r²SCAN+rVV10 predicts that the reaction P-O + NH3 → P-NH2 + H-O of one molecule with one P-O bond in phosphorus-doped oxide (PSG) with 1 P per 8 Si (Si32P4O74 cell) (at one 1.58 Å bond picked for a low product, with the attacked P bonded to 4 O, and the leaving O to 1 P and 1 Si at an angle of 147° to the bond, before the molecule comes) (remark: the glass is a bond-switching model) has a Bader charge on the attacked P atom of 3.76 e and an atoms-in-molecules (AIM) net charge of the leaving oxygen of -1.60 e. r²SCAN+rVV10 gives the reaction Cl* + H* → HCl(g) (recombinative desorption) at two bonded surface atoms (Al-Cl and N-H) on otherwise clean AlN(10-10) (1.23 nm² cell) (remark: this method missed its lab check on barriers; no saddle was found) an E_a of 3.51 eV. ωB97M-V//ωB97X-D3(BJ) gives the gas-phase dissociation BCl(NEt2) → BCl + NEt2 (remark: not checked against measurements) a bond cleavage energy at 0 K of 3.52 eV. r²SCAN+rVV10//rev-vdW-DF2 predicts that the conversion of cyclo[CH2CH2CHCHCH] to cyclopentadiene and atomic hydrogen (all species adsorbed) on the aluminum/rhodium-terminated (110) plane of RhAl (remark: the same calculation in rev-vdW-DF2 missed its lab check) has an activation energy from the adsorbed reactant of 0.79 eV.